{"formula": "ferroelectric orthorhombic HfO₂", "case": "In incorporated on the Hf sublattice (InHf), total magnetic moment 1 μB for q = -2 and 0 μB for q = -3", "xc": "DD-r²SCAN", "remark": "one charge is never the lowest (negative U); the same atoms are lower as another defect; such values missed their lab check", "emission FWHM at 0 K for hole capture in charge state -3 [eV]": 0.51}
{"formula": "4H-SiC", "case": "O–vacancy complex (OC–VC), hk configuration on C sites, total magnetic moment 0 μ_B for q = +2 and 1 μ_B for q = +1", "xc": "DD-r²SCAN", "remark": "such values missed their lab check", "emission FWHM at 0 K for electron capture in charge state +2 [eV]": 0.41, "emission FWHM at 0 K for hole capture in charge state +1 [eV]": 0.39}